Crystal  Symmetry  Case  lab value  Method  Remark  ΔH$_f$ [eV per atom]
HfTi4MoN6  C2/m  -  -  r2SCAN+rVV10  -  -1.74
hexagonal IrAl$_3$  #194  -  -  DFT-r2SCAN  -  -0.74
tetragonal Y$_2$PdGa  #123  -  -  DFT (LDA)  doubtful: it includes the strain energy of another functional's geometry  -0.75
orthorhombic CdSnAsSb  #24  -  -  DFT-r2SCAN  -  -0.12
hexagonal Rh$_2$Sn$_3$  #194  -  -  DFT-r2SCAN  -  -0.40
schreibersite (Fe$_2$NiP)  -  -  -  DFT-r2SCAN  -  -0.32
ordered Rb$_{0.25}$K$_{0.75}$CO  Amm2  -  -  WC  doubtful: it includes the strain energy of another functional's geometry  -0.82
Sr4Cu2O4BrClI2  Amm2  -  -  SevenNet-0 (machine-learned potential)  -  -1.94
CoNi3  P-6m2  -  -  DFT-PBEsol  -  0.01
orthorhombic Ta$_3$NbW$_3$  #38  -  -  PET-MAD-S 1.6 (machine-learned potential)  -  -0.05
tetragonal Fe$_3$CoNi$_{12}$  #123  -  -  DFT (LDA)  doubtful: it includes the strain energy of another functional's geometry  -0.01
tetragonal ordered Mg$_{0.5}$Zn$_{0.5}$O  #129  -  -  SevenNet-0 (machine-learned potential)  -  -2.04
Hf2TaS3Se3  R3  sheet, 1 layer  -  HSE06+D3(BJ)  doubtful: it includes the strain energy of another functional's geometry  -1.28
tetragonal CdSe  #136  -  CdSe (P63mc): formation enthalpy = -136 kJ/mol, or -0.7048 eV/atom  DFT-HSE06  -  -0.72
rhombohedral InGa$_2$BAs$_4$  #160  -  -  DFT-HSE06  doubtful: it includes the strain energy of another functional's geometry  -0.13
monoclinic ZrPtSSe$_3$  #6  -  -  r2SCAN+D3(BJ)-ATM  -  -0.98
cubic CrIrGa$_2$  #225  -  -  WC  doubtful: it includes the strain energy of another functional's geometry  -0.23
monoclinic NbVW$_2$Ti$_4$C$_8$  #12  -  -  MACE-MPA-0 (machine-learned potential)  -  -0.60
rhombohedral CsO$_3$Br  #160  -  formation enthalpy = -374.5 kJ/mol, or -0.7763 eV/atom (single crystal, 298 K)  DFT-PBEsol  -  -0.76
monoclinic Sc$_2$BiSbTe$_6$  #8  -  -  PET-OMAD-S+D3(BJ) (machine-learned potential)  -  -0.66
triclinic Ge$_3$Se$_5$O  #1  -  -  DFT-PBEsol  -  -0.36
CdHg2Zn2Te5  C2  -  -  AM05  doubtful: it includes the strain energy of another functional's geometry  -0.24
tetragonal NaAgIn$_2$Te$_4$  #121  -  -  PET-OMat-S (machine-learned potential)  -  -0.43
monoclinic LaY$_5$As$_6$  #12  -  -  DFT-r2SCAN  -  -1.83
Ir6Al2B  Fm-3m  -  -  r2SCAN+rVV10  -  -0.41
rhombohedral Lu$_2$O$_3$  #167  -  Lu2O3 (Ia-3): formation enthalpy = -452.8 kcal/mol (298 K, combustion calorimetry)  DFT-PBEsol  -  -3.57
tetragonal RuPt$_3$  #123  -  -  DFT (LDA)  doubtful: it includes the strain energy of another functional's geometry  -0.01
orthorhombic Mn$_2$Fe$_4$GeGa  #38  -  -  SevenNet-0 (machine-learned potential)  -  -0.12
tetragonal Pt$_3$Ag$_5$  #123  -  -  rMS-RPBEl  doubtful: it includes the strain energy of another functional's geometry  0.02
monoclinic Cu$_8$AgPd$_5$In$_6$Sn$_4$  #6  -  -  DFT-r2SCAN  -  -0.05
orthorhombic Zr$_2$CoSi  #26  -  -  optB88-vdW  doubtful: it includes the strain energy of another functional's geometry  -0.65
orthorhombic Co$_5$Al$_2$Ga$_4$  #44  -  -  DFT-r2SCAN  -  -0.32